Calculated properties

an optimally tuned hybrid (PBE-based, with a spin-orbit correction) gives monoclinic HfO2 (space group P21/c) a computed lowest direct band gap minus fundamental band gap from the optimally tuned hybrid of 0.08 eV.
an optimally tuned hybrid (PBE-based, with a spin-orbit correction) gives CdZn3Se4 (space group P-43m) a computed lowest direct band gap minus fundamental band gap from the optimally tuned hybrid of 0.00 eV.
an optimally tuned hybrid (PBE-based, with a spin-orbit correction) gives As2Te2S (space group R-3m) a computed lowest direct band gap minus fundamental band gap from the optimally tuned hybrid of 0.04 eV.
an optimally tuned hybrid (PBE-based) predicts that Pr2(CN2)NBr (space group Cmmm) (remark: 4f levels left out) has a computed lowest direct band gap minus fundamental band gap from the optimally tuned hybrid of 0.75 eV, a tuned fraction of short-range exact exchange of 13.8 % and a spread of the Wannier function used for tuning of 2.58 Å².